DFT-LDA run on rutile TiO2 with 1 Pb for Ti and 2 F for O in 8 formula units, lowest arrangement found, stress-free, space group Imm2, the ideal rutile cell's axes a ≤ b (remark: the same calculation in r2SCAN+rVV10 missed its lab check; undoped rutile TiO2 comes out much too soft) finished: soft-mode frequency along a = 211 cm-1, soft-mode frequency along b = 211 cm-1, soft-mode frequency along c = 233 cm-1, soft-mode share of the ionic permittivity along a = 0.26, soft-mode share of the ionic permittivity along b = 0.26, soft-mode share of the ionic permittivity along c = 0.22
HSE06-D3(BJ)//r2SCAN+rVV10 run on Si(100)-(2×1), with one H on each dimer atom, reaction TiI4 → TiI3* + I* (opening one of the surface's Si-Si bonds), 1.18 nm² cell (remark: r2SCAN+rVV10 missed its lab check on barriers) finished: activation barrier (from the adsorbed state) = 1.22 eV, transition-state energy (relative to the separated reactants) = 0.41 eV
r2SCAN+rVV10 run on W(NtBu)2(NMe2)2 adsorbed on β-Si3N4(0001) with 6.0 OH and 6.0 NH per nm², coverage 0.67 per nm², intact (remark: the surface is metastable, as it has a lower form) finished: deformation energy of the surface = 0.48 eV, deformation energy of the adsorbate = 0.38 eV, interaction energy of the deformed adsorbate and surface = -1.91 eV, nonlocal dispersion term of the adsorption energy = -0.71 eV
HSE06-D3//r2SCAN+rVV10 run on BCl3 on am-SiO2 with a surface Si-CH3 concentration of 4.1×10¹⁴ cm⁻², coverage 0.69 per nm², reacted: split into BCH3Cl2 (with CH3 from the surface, unbound) and Cl (on Si), 1 B-Cl bond opened (remark: not checked against measurements; one small patch, and a learned potential made the glass; other products may be lower) finished: reactive adsorption energy from the gas (negative if exothermic) = -0.80 eV
r2SCAN+rVV10 on rev-vdW-DF2 geometries run on bare Mo(110), ordered monolayer of the thiol C2H6S (R-SH → RS* + ½ H2, R = ethyl) (remark: this kind of calculation missed its lab check) finished: packing density with the lowest energy per molecule (out of 3.58, 4.09 and 4.77) = 3.58 molecules/nm²
r2SCAN+rVV10 run on TiN(111), with a full layer of O in the places of the next N, after adsorbing 12.9 Cl per nm², 0.93 nm² cell (remark: a rebuilt layer, which a real surface needn't reach) finished: work function = 6.95 eV, change in work function from the unmodified surface = 1.32 eV
rev-vdW-DF2//r2SCAN+rVV10 run on ZrCp(NMe2)3 adsorbed on chlorinated monoclinic HfO2(-111), with 2.3 terminal Cl and 6.9 bridging Cl per nm², coverage 0.76 per nm², intact (remark: not checked against measurements) finished: adsorption energy (negative if bound) = -0.64 eV
PBE0-D3(BJ)//ωB97X-D3(BJ) run on gas-phase dissociative electron attachment e⁻ + tmeda → (CH3)2NCH2CH2N(CH2)CH3 + H⁻, parent molecule: tetramethylethylenediamine (remark: not checked against measurements) finished: thermochemical threshold energy at 0 K = 3.12 eV
CCSD(T)//ωB97X-D3(BJ) run on dissociative electron capture by gaseous Zr(O)H2 to give ZrH2⁻ and atomic oxygen (remark: not checked against measurements; some of this molecule's thresholds have a large triples correction) finished: thermochemical threshold energy at 0 K = 7.23 eV
ωB97M-V//ωB97X-D3(BJ) run on gaseous CuCp(SMe2), name: (cyclopentadienyl)(dimethyl sulfide)copper finished: C 2p share of the extra electron's orbital in the fragmented anion = 43 %, Cu 3d share of the extra electron's orbital in the fragmented anion = 30 %, S 3p share of the extra electron's orbital in the fragmented anion = 25 %, root-mean-square radius of the extra electron's orbital in the fragmented anion = 2.3 Å
rev-vdW-DF2 run on reaction SiBr2I* → SiBr2* + I* on Si-terminated ZrSi2(021) (axes c < a < b) (remark: not checked against measurements) finished: reaction energy (each species adsorbed separately) = -0.89 eV
PBEsol ΔSCF on r2SCAN geometries run on amorphous HfO2 layer between (001)-oriented TiN electrodes, O atom (bonded to 2 Hf at 2.00 Å and 1 Ti at 2.04 Å; 2.9 Å from the defect's centre; 2.0 Å into the amorphous HfO2 from the electrode's outer plane) at O on N's site (in the electrode's outer plane) in a stack (remark: atoms' shifts narrowly missed their lab check; one small model of the interface; the stack has a lower, rebuilt form; the oxide's binding energies are probably too high) finished: core-level O 1s binding energy (from the Fermi level, calibrated to one measured line) = 530.98 eV
r2SCAN ΔSCF on r2SCAN+rVV10 geometries run on hydroxylated α-Al2O3(0001) (15.3 bridging OH/nm²), Mg atom (in C5H5Mg; bonded to 5 C, and to 3 O of the surface) of the adsorbed product of the step O-H* + MgCp2 → O-Mg(C5H5)* + CpH, coverage 0.73 per nm² (remark: its lab check passed, but had no case like this; its calibration, in a metal, may not carry over; the product may have lower forms) finished: core-level Mg 2p3/2 binding energy (from the vacuum level of the adsorbate-free surface, calibrated to one measured line) = 53.82 eV
RPBE run on Fe at the Cu/β-Si3N4 coincidence phase boundary, (111) plane of Cu against (0001) plane of β-Si3N4, one solute atom per 0.50 nm², matched at 9:1 surface cells, rotated by 0°, Si3N4 strained by -0.3% and -0.3% (remark: the same calculation in r2SCAN missed its lab check; an idealized interface, with no sites tried inside the Si3N4; the conductor would break within itself first; the fracture surfaces are metastable; includes a transfer of charge that parted faces wouldn't have) finished: Rice-Wang change in the work of separation per solute atom (negative if embrittling) (solute on the Si3N4 fracture surface) = 0.32 eV
DD-PBE0 run on H interstitial in an amorphous In-Zn mixed oxide (In:Zn = 1:2 by moles of metal), Fermi level at the conduction band minimum, against ½H2 (remark: a learned potential made the glass; not checked against measurements; some of its traps are shallow in r2SCAN, and may ionise in a larger cell) finished: standard deviation over sites of the formation energy (charge -1) = 0.44 eV, standard deviation over sites of the formation energy (charge -1, counting only the hydride at -1) = 0.38 eV
r2SCAN+rVV10 run on (Mg, Hf)-codoped wurtzite AlN (12.5% and 12.5% of cation sites, respectively) with the dopants ordered into continuous columns parallel to c, stress-free, Al36Mg6Hf6N48 cell, single domain (remark: this method missed its lab check) finished: piezoelectric constant d33 = 10.3 pm/V, piezoelectric constant d31 = -4.0 pm/V, piezoelectric constant d15 = -2.5 pm/V, piezoelectric constant d33,f of a clamped film (along c) = 7.08 pm/V